Computed values

Q: What does ωB97M-V/C-PCM//B3LYP-D4 give for HF attack with Si–N bond breaking at the SiF2-NH site of a SiF2NH(SiH2NH)3 ring cluster representing silicon nitride in aqueous medium (with 3 extra explicit water molecules and 1 M etchant, via an associative route) (remark: this method missed its lab check; the change with temperature is unreliable; ωB97M-V's Si-N barriers are far below those from measured etch rates)?
A: The log10 of the Eyring rate per bond in s⁻¹ (80 °C, 1 mol/L of etchant) is 4.5.

Task: estimate the r2SCAN result for an O atom (bonded to 1 Ga and 2 Zn; 2.94 Å from the defect) at interstitial H (charge +1; as a hydroxyl; nearest metals Zn at 2.5 Å, Zn at 2.5 Å, Zn at 2.6 Å, Ga at 3.1 Å and In at 3.6 Å) in In-Ga-Zn oxide (amorphous, 1:3:6 metal atomic ratio) (remark: not checked against measurements; a learned potential made the glass; includes a lasting rearrangement of the glass; without the cell's charged background, about 0.2 eV higher per unit of positive charge; with the core hole its sign may differ).
Answer: initial-state O 1s binding-energy shift (relative to its element's mean in the defect-free film) 0.31 eV and initial-state O 1s binding-energy shift (relative to the same atom without the defect) 0.16 eV

Task: estimate the r2SCAN with HSE06 band edges result for a nickel interstitial defect in normal spinel magnesium aluminate (remark: a lower state may be missing; less sure for a partly filled d or f shell; an unsure finite-size correction; the carriers may be the host's own; a charge may not be stable; the host's gap may be too narrow).
Answer: transition level above valence band (+4/+3) 0.51 eV, transition level below conduction band (+4/+3) 6.67 eV, transition level above valence band (+3/+2) 0.62 eV and transition level below conduction band (+3/+2) 6.56 eV

Q: What does r2SCAN+rVV10 give for a free-standing (010) film of 6 cation layers cut from polar orthorhombic (Pca21) ZrO2 (polar axis c, 2×1 cell, bare, doped with 2 Gd for Zr and 1 O vacancy per 54 Å² cell, dopants in the middle layers) (remark: not checked against measurements; the doped film is only metastable; includes a rearrangement of a face)?
A: The solution energy (taking up bixbyite Gd2O3 and giving off monoclinic ZrO2) is -0.223 eV per Gd and the magnitude of the change on doping in the vacuum-level step is 0.11 eV.

Q: What does G0W0@ωB97X-D3(BJ)//ωB97X-D3(BJ) give for gaseous Ir(EtCp)(C2H4)2 (name: (ethylcyclopentadienyl)bis(ethylene)iridium) (remark: not checked against measurements)?
A: The binding energy of occupied level 1 (counted from the highest, with levels of like energy grouped) is 7.4 eV, the binding energy of occupied level 2 (counted from the highest, with levels of like energy grouped) is 7.7 eV, the binding energy of occupied level 3 (counted from the highest, with levels of like energy grouped) is 8.0 eV, the binding energy of occupied level 4 (counted from the highest, with levels of like energy grouped) is 8.9 eV, the binding energy of occupied level 5 (counted from the highest, with levels of like energy grouped) is 9.0 eV and the binding energy of occupied level 6 (counted from the highest, with levels of like energy grouped) is 10.3 eV.

Task: estimate the harmonic transition-state theory on r2SCAN+rVV10//rev-vdW-DF2 result for Al(N(CH3)2)2(C5H5)_ads → Al(N(CH3)2)(C5H5)_ads + N(CH3)2_ads on the Al-terminated Ni2Al3 (10-11) surface (remark: the same calculation in rev-vdW-DF2 missed its lab check on barriers).
Answer: log10 of the backward rate constant in s⁻¹ (300 °C, per site at unit coverages) 2.6 and log10 of the reaction probability per collision from the gas (300 °C) 0.0

Q: What does PBEsol at r2SCAN's lattice give for yttrium-site silicon complexed with oxygen-site nitrogen in cubic yttrium oxide [Ia-3] (charge +4, C1 symmetry, local vibrational mode: the highest of 6) (remark: its lab check passed, but had no case like this)?
A: The harmonic wavenumber is 954 cm-1.

Q: What does r2SCAN on r2SCAN+rVV10 geometries give for the reaction La-O + H2 → La-H + H-O of one molecule with one La-O bond in vitreous La2O3 (averaged over 3 representative bonds) (remark: the same calculation in r2SCAN+rVV10 missed its lab check on reaction energies; a learned potential made the glass; the search is unsure in glasses with a metal; many such bonds gave no path; at some sites the attacked bond doesn't fully break; the product is barely a minimum; at some sites it includes a lasting rearrangement of the glass)?
A: The reaction energy (from the free gas and the empty glass, negative if favourable) is 0.71 eV.

Q: What does r2SCAN+rVV10 give for single In atom on suspended 1H-MoS2 monolayer with a nearest opposite-face pair of S vacancies at 2% biaxial tension (remark: this method missed its lab check)?
A: The binding energy (at its deepest site, against the free atom, positive if bound) is 2.69 eV, the energy relative to the free atom (at the transition state for passing through) is 0.12 eV, the energy relative to bulk In (at its deepest site) is -0.05 eV, the energy relative to bulk In (at the transition state for passing through) is 2.77 eV, the energy relative to an adatom on the pristine sheet (at its deepest site) is -0.97 eV and the energy relative to an adatom on the pristine sheet (at the transition state for passing through) is 1.84 eV.

Q: What does PBEsol on HSE06 geometries give for an N vacancy (charge 0; spin moment 1 μB; 1.6 Å into the amorphous Si4O5N2 from the interface; nearest its centre are Si at 1.4 Å, Si at 1.6 Å and O at 2.2 Å) in a stack of Si(001) with an overlayer of Si4O5N2 (remark: atoms' shifts narrowly missed their lab check; one small model of the interface; the carrier is trapped on other atoms nearby)?
A: The initial-state Si 2p binding-energy shift caused by the defect (one atom 1.4 Å from the defect's centre) is 0.01 eV, the initial-state Si 2p binding-energy shift caused by the defect (one atom 1.6 Å from the defect's centre) is 0.07 eV, the initial-state O 1s binding-energy shift caused by the defect (one atom 2.2 Å from the defect's centre) is 0.09 eV, the initial-state O 1s binding-energy shift caused by the defect (one atom 2.6 Å from the defect's centre) is 0.07 eV, the initial-state O 1s binding-energy shift caused by the defect (one atom 2.8 Å from the defect's centre) is -0.07 eV and the initial-state Si 2p binding-energy shift caused by the defect (one atom 2.9 Å from the defect's centre) is 0.24 eV.

Q: What does LAK on r2SCAN geometries give for Zn2SnO4 (P4122) with Ce on 12.5% of the Zn sites (3.1×10²¹ cm⁻³) (periodic array of neutral dopants, site beside 4 O, at the undoped r2SCAN lattice, no spin-orbit coupling) (remark: the same calculation in HSE06 missed its lab check)?
A: The calculated change in the band gap on doping (between the host-like band edges) is 0.197 eV.

Task: estimate the r2SCAN-D4/SMD//B3LYP-D4 result for Si–Si bond oxidation by H2SO5 in water at a Si(OH)F-Si edge site of the H-capped Si10 cage cluster modeling Si(100) (+3 explicit H2O, [preassociated etchant] = 1 M, stepwise oxidation) (remark: this method missed its lab check; a lower path may exist).
Answer: Gibbs energy barrier at 25 °C (largest rise from the reactants or any minimum reached first) 54.7 kJ/mol and log10 of the Eyring rate per bond in s⁻¹ (25 °C, 1 mol/L of preassociated etchant) 3.2

Task: estimate the optB88-vdW//rev-vdW-DF2 result for Zn(C2H5)* + H* → Zn* + C2H6* on the Pt(111) surface (remark: the same calculation in rev-vdW-DF2 missed its lab check).
Answer: activation barrier from the separately adsorbed reactants 0.90 eV

Task: estimate the HSE06 on r2SCAN geometries result for an O atom (bonded to 3 In at 2.03 to 2.09 Å) in amorphous In-Ga oxide (In:Ga = 2:1) (defect-free, quenched sample 5) (remark: such values missed their lab check; a learned potential made the glass).
Answer: quadrupole coupling C_Q of ¹⁷O 5.89 MHz

Q: What does r2SCAN on r2SCAN+rVV10 geometries give for a Si atom (in SiH; bonded to H, and to 3 Co of the surface) of the adsorbed product of the step SiH3* → SiH2* + H* (earlier: SiH4 dissociates at its bond to H) on pristine cobalt (0001) substrate (surface coverage 1.19 nm⁻²) (remark: the product may have lower forms)?
A: The Bader charge of Si (ground state) is 1.31 e, the Bader charge of Si (with the core hole, counting its charge) is 0.22 e and the adsorbate's gain of Bader electrons with the core hole (which overstates the charge transfer) is 1.75.

Task: estimate the HSE06 result for silicon-site technetium in β-silicon nitride [P63/m] (M_tot = 0 μ_B at q = -1, M_tot = 1 μ_B at q = -2) (remark: such values missed their lab check).
Answer: emission width at 0 K (hole capture at charge -2) 0.54 eV

Task: estimate the PBEsol result for rutile TiO2 with 2 La for Ti and 1 O vacancy in 8 formula units (lowest arrangement found, (101) film clamped to the lattice of MoO2, space group P1, the ideal rutile cell's axes) (remark: not checked against measurements; the rutile cell is probably only metastable; the rutile cell is partly reconstructed; for one orientation of the dopants; the film keeps a shear from its dopants' order).
Answer: lattice constant a 4.963 Å, lattice constant b 4.888 Å and lattice constant c 3.150 Å

Q: What does RPBE//rev-vdW-DF2 give for the reaction N2H4* → 2 NH2* on Ir(111) precovered with 7.8 CO per nm² (1.03 nm² cell) (remark: the layer rearranges into a higher form than its reference, and a lower one may exist; the saddle is mainly another motion than the bond's breaking)?
A: The activation barrier from the adsorbed reactant is 0.69 eV, the reverse activation barrier from the separately adsorbed products is 1.39 eV and the energy of the transition state less that on the clean surface, both relative to the gas is 1.21 eV.

Task: estimate the LC-ωPBE-D3(BJ)/SMD//B3LYP-D4 result for the aqueous cleavage of the Si-Si bond of Si(SiH3)(OH)2-SiH3 (a cluster model of silicon) by HF2⁻ (1 further explicit water, etchant at 1 mol/L, associative path) (remark: this method missed its lab check; the vibrations don't confirm a saddle; with so few waters the separated reactants lie too high, so the etchant seems too reactive).
Answer: Gibbs energy of the first transition state relative to the separated reactants (Si-F forms, 25 °C) 48.2 kJ/mol

Q: What does HSE06-D3(BJ)//r2SCAN+rVV10 give for the reaction InCl3(g) → InCl2* + Cl* (dissociative adsorption; the two halves go to neighbouring atoms of two dimers in one row) at whichever two nearby dimer atoms give the lowest path (bare Si and bare Si) on clean Si(001)-2×1 (2.36 nm² cell) (remark: r2SCAN+rVV10 missed its lab check on barriers; a barrierless path may exist; a higher saddle may lie on the way; a lower path may exist; a state with two lone dangling bonds may have a lower, spin-polarized form; other bonds change too; the saddle covers only a later part of the step; the saddle may be that of another motion)?
A: The transition-state energy (relative to the separated reactants) is -3.50 eV and the overall barrier (largest rise from any state to a later one) is 0.01 eV.

Task: estimate the LAK with a full core hole on r2SCAN geometries result for an O atom (neighbours Zn at 1.87 Å (which has 4 O), In at 2.04 Å (5 O), In at 2.12 Å (5 O)) in In-Ga-Zn oxide (amorphous, 4:2:3 metal atomic ratio) (quenched structure 6, no defects, broadening of 1 eV, energy axis shifted so the ZnO peak matches experiment) (remark: such values missed their lab check; a learned potential made the glass).
Answer: onset of the O K-edge absorption (where the cross-section reaches 0.25 Mb) 531.22 eV, centroid of the O K-edge absorption (over 528 to 548 eV) 538.68 eV, peak energy of the O K-edge absorption (1st of 4 peaks) 532.8 eV, peak energy of the O K-edge absorption (2nd of 4 peaks) 534.9 eV, peak energy of the O K-edge absorption (3rd of 4 peaks) 537.2 eV and peak energy of the O K-edge absorption (4th of 4 peaks) 545.2 eV

Task: estimate the r2SCAN result for zirconium-site iridium in monoclinic zirconia [P21/c] (M_tot = 3 μ_B at q = +2, M_tot = 2 μ_B at q = +1) (remark: the spin is unsure; this method missed its lab check).
Answer: transition level above valence band (+2/+1) 0.64 eV and transition level below conduction band (+2/+1) 3.51 eV

Task: estimate the rev-vdW-DF2 result for the CHCCHCHCHC adsorbate on a Ni/Si-terminated NiSi(010) slab (bulk axes b < a < c) (remark: the surface itself rearranges).
Answer: net Bader charge on the adsorbate -3.11 e, work function change on adsorption (one adsorbate per 1.16 nm²) -0.63 eV and highest harmonic wavenumber of the adsorbate 3072 cm-1

Task: estimate the harmonic transition-state theory on rev-vdW-DF2 result for the reaction MoO2(acac)2* → MoO2(acac)* + acac* on Mo(321) precovered with 16.2 B per nm² (1.67 nm² cell, acac: acetylacetonate) (remark: this method missed its lab check on clean surfaces' barriers; the barrier may be too high, as the path starts above the reactants' lowest state; may be too fast, as any rise to the separated fragments isn't counted).
Answer: log10 of the forward rate constant in s⁻¹ (200 °C) -2.6, log10 of the forward rate constant in s⁻¹ (300 °C) 0.0, log10 of the forward rate constant in s⁻¹ (400 °C) 1.8 and log10 of the reaction probability per collision from the gas (300 °C) 0.0

Q: What does rev-vdW-DF2 give for RhCl(CO)2/RhSi(011) (MnP-type, b < a < c setting, Si-terminated) with 12.6 H/nm² preadsorbed (1.58 nm² of surface per periodic cell) (remark: the layer rearranges into a higher form than its reference, and a lower one may exist; it may split as it lands)?
A: The shortest bond from adsorbate Rh to surface Si is 2.28 Å, the shortest bond from adsorbate Rh to surface Rh is 2.85 Å, the shortest bond from adsorbate Cl to surface Si is 2.18 Å, the Rh-C bond length within the adsorbate is 1.91 Å, the C-O bond length within the adsorbate is 1.15 Å and the Rh-Cl bond length within the adsorbate is 2.63 Å.

Q: What does G0W0@ωB97X-D3(BJ)//ωB97X-D3(BJ) give for gaseous GaCpMe (name: (cyclopentadienyl)(methyl)gallium) (remark: not checked against measurements)?
A: The binding energy of occupied level 13 (counted from the highest, with levels of like energy grouped) is 22.2 eV, the binding energy of occupied level 14 (counted from the highest, with levels of like energy grouped) is 25.5 eV and the binding energy of occupied level 15 (counted from the highest, with levels of like energy grouped) is 26.9 eV.

Q: What does HSE06 ΔSCF on r2SCAN geometries give for a Ga atom (neighbours O at 1.80, 1.87 and 1.88 Å; H at 1.61 Å; nearest metal Zn at 2.88 Å; 1.61 Å from the defect) at interstitial H (charge -1; as H on metal; nearest metals Ga at 1.6 Å, In at 2.1 Å, In at 2.9 Å, Zn at 3.4 Å and Ga at 3.7 Å) in amorphous In-Ga-Zn oxide (In:Ga:Zn = 2:1:3) (remark: not checked against measurements; a learned potential made the glass; usually not the lowest form at this charge; includes a lasting rearrangement of the glass; without the cell's charged background, about 0.2 eV higher per unit of positive charge)?
A: The core-level Ga 2p binding-energy shift (relative to its element's mean in the defect-free film) is 0.29 eV.

Q: What does DD-RSH-CAM give for aluminum-site scandium in InAl7N8 [Cm] (ordered alloy, Wyckoff position 2a, coordinated by 4 N at an average distance of 1.91 Å) (remark: less sure for a partly filled d or f shell)?
A: The transition level above valence band (+1/0) is 0.39 eV and the transition level below conduction band (+1/0) is 4.83 eV.

Q: What does PBE0-D3(BJ)/SMD//B3LYP-D4 with 12 explicit outer waters give for the formation of neutral [Pb(C2H4NO2)(OH)(H2O)] plus H2O and H⁺ from the [Pb(C2H4NO2)(H2O)3]⁺ cation in water (ligand, in any protonation state: glycinate) (remark: the same calculation in ωB97M-V/SMD missed its lab check; the method's mean absolute error on like measurements is 2.2 log units)?
A: The pKa at 25 °C is 4.0.

Task: estimate the r2SCAN on HSE06 geometries result for gallium-site magnesium complexed with gallium-site magnesium in zincblende gallium phosphide [F-43m] (charge -1, spin 1/2, about C2v symmetry, nucleus: Mg with 4 P at 2.45 to 2.49 Å, part of the defect, 2.49 Å from the atom with the most spin, mean of 2 alike) (remark: probably depends on the cell's size; the isotropic part lacks core polarization).
Answer: isotropic ²⁵Mg hyperfine coupling a 1.33 MHz and axial ²⁵Mg hyperfine coupling b (A∥ = a + 2b) -0.82 MHz

Task: estimate the harmonic transition-state theory on r2SCAN+rVV10//rev-vdW-DF2 result for the reaction Ru(chd)(CO)3* → Ru(chd)(CO)2* + CO* on Ru(10-15) precovered with 11.8 H per nm² (1.69 nm² cell, chd: 1,3-cyclohexadiene) (remark: the same calculation in rev-vdW-DF2 missed its lab check on clean surfaces' barriers; no saddle, as the path falls straight to the products; may be too fast, as any rise to the separated fragments isn't counted).
Answer: log10 of the reaction probability per collision from the gas (300 °C, if the layer doesn't block it) 0.0

Task: estimate the RPBE on rescaled rev-vdW-DF2 geometries result for one Mo atom filling a single Ti vacancy 0.8 Å beneath the Si/Ti-terminated (210) facet of TiSi (b shortest, a longest axis (b < c < a)) (remark: the same calculation in rev-vdW-DF2 missed its lab check on pure metals).
Answer: substitution energy (Mo taken from solid Mo, Ti returned to solid Ti) 0.68 eV and segregation energy (from the like site 5.1 Å deep, negative if this site is favored) -0.19 eV